Ta substituting for Y in YRuSn3 (I4mm) (1 in 5) was studied in r2SCAN, where its lattice constant a equals 4.717 Å, its cell parameter along the c axis equals 11.09 Å, its average distance from the dopant site to its 17 nearest neighbors equals 3.744 Å and its per-atom volume change ΔV/V_0 equals 1.342 %.

Au2RbPSe4 (No. 23) was studied in HISS, where its computed minimum direct band gap equals 2.581 eV and its hole effective mass (harmonic mean over directions) equals 0.638 m_e.

Al replacing Cr (Al_Cr) in VMoCr2N4 (No. 187) (25% Al) was studied in OFR2, where its mean density of states in a window of roughly ±0.4 eV centred on E_F equals 0.430 states/eV per atom.

A neutral Rh-site vacancy (V_Rh) (next to 1 Al and 11 Rh) in AlRh8 (No. 139) (27-atom cell, Rh-rich) was studied in MACE-MPA-0 (machine-learned potential), where its defect formation enthalpy ΔH_f equals 1.81 eV.

Within BEEF-vdW, WMn2Si (Fm-3m) is found to have a mean density of states in a window of roughly ±0.4 eV centred on E_F of 0.480 states/eV per atom.

Within PBEsol, the (11-20) surface of PbAl2ZrO6 (P-3m1) (5.2 Å film) is found to have an ionization energy of 4.60 eV.

Within HSE06, InPt2Ti2Sb (No. 122) is found to have a mean atomic volume of 19.5 Å^3/atom.

Within LDA, a (10-10) film of BiAu (about 12 Å thick, with Pb for the outermost Bi) is found to have an E_vac − E_F of 3.95 eV.

A sheet of HfTeSe4 (C2/m) (3 layers) was studied in HSE03+SOC, where its CBM depth below vacuum equals 4.69 eV.

Al4CuMo (No. 123) was studied in PBEsol, where its wavenumber of the lowest-lying optical phonon at the Brillouin zone centre (negative if imaginary) equals 150.0 cm-1.

A neutral Te-site vacancy (V_Te) (site 3 of 3) in Cd3MgSeTe3 (No. 160) (32-atom cell, from the pure elements) was studied in MACE-MPA-0+D3(BJ) (machine-learned potential), where its defect formation enthalpy ΔH_f equals 2.23 eV.

OsK2Br6(110) (No. 12) (5.9 Å film) was studied in HSE06, where its magnetization M equals 0.22 Bohr magnetons per atom.

NiPt2Fe (No. 123) was studied in r2SCAN, where its lattice constant a equals 3.858 Å and its cell parameter along the c axis equals 3.637 Å. In the lab, NiPt2Fe (P4/mmm) shows a = 3.871, c = 3.635 Å (ferronickelplatinum).

Within MS-B86bl, La2CaSbN (No. 123) is found to have a mean density of states in a window of roughly ±0.4 eV centred on E_F of 0.650 states/eV per atom.

Sn substituting for As in Ti2As (Pnma) (1 in 8) was studied in optB88-vdW, where its mean density of states in a window of roughly ±0.4 eV centred on E_F equals 0.913 states/eV per atom.

Within LDA, BaSeS (No. 9) (remark: doubtful) is found to have a hole effective mass (harmonic mean over directions) of 1.287 m_e.